Formula; System; Method; Remark; Result
interstitial chlorine in amorphous InGaZnO4; at a site where it rests at charge -1 as a chloride ion, with Cl bonded to In at 2.58 Å, Fermi level at the conduction band minimum, against ½Cl2; DD-PBE0; "a learned potential made the glass; not checked against measurements; one site in one model"; formation energy in charge state -1 -1.72 eV
tetragonal (P42/nmc) HfO2 with Gd on 6.25% of the cation sites and compensating vacancies on 1.56% of the O sites; clamped to the polar phase's (111) plane at +3% biaxial strain, in its own lowest orientation, one quasi-random Hf30Gd2O63 cell; DFT-LDA; "not checked against measurements; the tetragonal cell is distorted, and is tetragonal only on average"; "shortest lattice parameter of the pseudocubic cell 5.073 angstrom; pseudocubic lattice parameter bpc, with apc ≤ bpc ≤ cpc 5.083 angstrom; largest pseudocubic lattice parameter 5.171 angstrom"
amorphous In-Ga-Zn oxide (In:Ga:Zn = 2:3:1); "Ga atom (bonded to 4 O; 3.48 Å from the defect) at interstitial H (charge -1; as a hydroxyl; nearest metals Ga at 2.5 Å, Ga at 2.7 Å, In at 2.8 Å, In at 3.0 Å and Ga at 3.2 Å)"; HSE06 on r2SCAN geometries; "such values missed their lab check; a learned potential made the glass; it may ionize in a larger cell; metals trap two of the electrons, and in HSE06 such forms are almost never as stable as charge +1"; ⁷¹Ga NMR quadrupolar coupling parameter C_Q -13.4 MHz
Si(100)-(2×1), with one F on each dimer atom; "surface Si atom (bonded to F and 3 Si; 1.5 Å below the surface's top heavy atom; one of 8 alike)"; r2SCAN ΔSCF on r2SCAN+rVV10 geometries; -; "Si 2p3/2 CEBE (vs. vacuum, calibrated to one measured line) 106.64 eV; XPS chemical shift of Si 2p3/2 from the substrate component 1.10 eV; initial-state part of BE(Si 2p3/2) − BE(substrate Si 2p3/2) 0.67 eV; final-state relaxation term in BE(Si 2p3/2) − BE(substrate Si 2p3/2) 0.43 eV"
the transition state of the gas-phase ligand exchange Pt(MeCp)(CH3)3 + AlH3 → PtH(CH3)3 + AlH2(MeCp); singlet path, step 1 of 2; ωB97X-D3(BJ); -; "absolute frequency of the imaginary mode 214 cm-1; net Hirshfeld charge on the first reactant moiety 0.29 e"
Al(CH2CHCH2)I2 adsorbed on Al/Ni-terminated NiAl(110); -; optB88-vdW//rev-vdW-DF2; "the same calculation in rev-vdW-DF2 missed its lab check on binding energies; a bond is so stretched that an adsorbate may be little more than its pieces; some starts fell apart, so it may be short-lived"; "harmonic Gibbs free energy of adsorption at 10 Pa and 200 °C -0.83 eV; harmonic Gibbs free energy of adsorption at 10 Pa and 300 °C -0.54 eV; harmonic Gibbs free energy of adsorption at 10 Pa and 400 °C -0.25 eV"
H/Si0.5Ge0.5(100)-(2×1) at a coverage of one H on each dimer atom; "etch step (*Ge)2Si(OH)2 + H2O(g) + H2O(g) → (*Ge)Si(OH)3 + *GeH + H2O(g) (H2O breaking the Si-Ge back bond, with a second H2O as the proton's relay; once the site has reacted with 1 H2O), at the Si that starts bonded to O at 1.64, O at 1.65, Ge at 2.38 and Ge at 2.39 Å, whose 2.38 Å bond breaks, 1.22 nm² cell"; r2SCAN+rVV10; "its k-points omit Γ, so the gap may be too wide; one random arrangement of the alloy"; "highest occupied level of the slab relative to the vacuum level before reaction -4.93 eV; vacuum-aligned LUMO level of the starting slab -3.27 eV; highest occupied energy level of the slab relative to vacuum after the reaction step and removal of any gaseous product -5.16 eV; slab LUMO energy vs. vacuum after reaction, with any gas-phase product removed -3.41 eV"
magnesium-doped InAs (F-43m) with a dopant concentration of 2.8×10²⁰ atoms/cm³ (1.56% of the indium replaced); periodic array of neutral dopants, at the undoped r2SCAN+rVV10 lattice, no spin-orbit coupling; LAK on r2SCAN geometries; the same calculation in HSE06 missed its lab check; "calculated bandgap shift of the undoped host with the same number of holes and a uniform compensating background 0.002 eV; absorption-edge blueshift for the pristine host with as many holes and a uniform compensating background 0.242 eV; m*_opt (undoped host + jellium, same hole concentration) 0.484 mₑ; unscreened ħω_p (undoped host, same hole concentration in jellium) 0.890 eV"
the gas-phase reaction Si(CH3)3(OCH3) + Si(OH)(CH3)(OSiH3)2 → Si(CH3)(OSiH3)2(OSi(CH3)3) + CH3OH; "second reactant: a molecular model of a silanol beside a methyl; surface modeled: a low-k organosilicate"; ωB97X-D3(BJ); -; "d(Si-O) for the reacting bond of reactant 1 1.66 angstrom; Mayer bond order of the reacting Si-O bond in the first reactant 1.12; atomic charge of Si in the first reactant from Hirshfeld population analysis 0.43 e; r(H-O) for the reacting bond of reactant 2 0.96 angstrom; Mayer bond order (MBO) of the reactive H–O bond in the second reactant 0.93"
CH3CH2CH3 adsorbed on the Si-terminated HfSi(210) surface (b < c < a); -; rev-vdW-DF2; -; "nearest-neighbour C_ads–Hf_surf distance 2.86 angstrom; carbon–carbon bond length in the adsorbate 1.53 angstrom"
the reaction Rh(EtCp)* → Rh* + (EtCp)* on Rh(111); -; harmonic transition-state theory on optB88-vdW//rev-vdW-DF2; "the same calculation in rev-vdW-DF2 missed its lab check on barriers; DFT didn't follow the whole path"; "lg(k_fwd/s⁻¹) at 200 °C 2.7; lg(k_fwd/s⁻¹) at 300 °C 4.4; lg(k_fwd/s⁻¹) at 400 °C 5.6; common logarithm of the rate constant of the back reaction in s⁻¹ per site, at 300 °C and unit coverages 6.9"
β-gallia; Ag at the Ga position, on the Ga site with 6 O neighbours at a mean 2.00 Å, net spin 0 μB at charge +2 and 1 μB at charge +1; hybrid DFT (HSE06); such values missed their lab check; emission bandwidth at 0 K for electron capture by a center of charge +2 0.50 eV